DFT results

With r2SCAN+rVV10, we obtain for a Nb-for-Mo substitution (8-fold site) in V$_4$Mo$_3$Co (P4/mmm, #123) (1/12 substitution) (remark: doubtful: it includes the strain energy of another functional's geometry) a substitution energy of 0.37 eV.